| formula | symmetry | system | method | remark | γ_eng at τ_peak [%] |
|---|---|---|---|---|---|
| SiC | F-43m | in shear on (001) along [100], other stresses relaxed | RPBE | not checked against measurements; the crystal gives way abruptly | 35.9 |
| indium oxide (In2O3) | #206 | bixbyite structure, shear on (011) along [1-11], other stress components relaxed | r²SCAN | not checked against measurements; earlier instabilities weren't tested | 24.5 |
| dinickel silicide (Ni2Si) | #62 | structure type Co2Si, b < a < c, shear plane (010), shear direction [100], all other σij = 0 | GGA-PBEsol | not checked against measurements | 19.7 |
| pentatungsten trisilicide (W5Si3) | #140 | W5Si3-type, (110)[001] shear, other stress components relaxed | RPBE | not checked against measurements | 25.6 |
| IrAl3 | #194 | Na3As-type, (0001)[-12-10] shear, other stress components relaxed | r²SCAN | not checked against measurements; in r2SCAN an instability sets in before the peak | 28 |
| nickel germanide (NiGe) | #62 | structure type MnP, b < a < c, shear plane (010), shear direction [100], all other σij = 0 | GGA-PBEsol | not checked against measurements | 16.7 |
| Fe | Im-3m | in shear on (110) along [001], other stresses relaxed | RPBE | not checked against measurements; functionals differ widely for this metal; in PBEsol an instability sets in before the peak | 28 |
| Ag | Fm-3m | in shear on (111) along [-1-12], other stresses relaxed | GGA-PBEsol | not checked against measurements; in r2SCAN an instability sets in before the peak | 24.5 |
| InAs | F-43m | in shear on (001) along [110], other stresses relaxed | GGA-PBEsol | not checked against measurements | 28 |
| aluminum arsenide (AlAs) | #216 | pure shear stress on the (001) plane in the [110] direction | r²SCAN | not checked against measurements | 31.5 |
| Cu3Sn | #59 | D0ₐ-type (b < c < a), shear on the (010) plane in the [100] direction, all other stresses relaxed to zero | r²SCAN | not checked against measurements | 17.5 |
| aluminum nitride (AlN) | #216 | pure shear stress on the (111) plane in the [-1-12] direction | r²SCAN | not checked against measurements; in r2SCAN an instability sets in before the peak | 35 |
| tungsten carbide (WC) | #187 | WC-type, (11-22)[-1-123] shear, other stress components relaxed | r²SCAN | not checked against measurements | 28 |
| TaAl3 | I4/mmm | D022 structure, in shear on (001) along [110], other stresses relaxed | RPBE | not checked against measurements; in r2SCAN an instability sets in before the peak | 24.5 |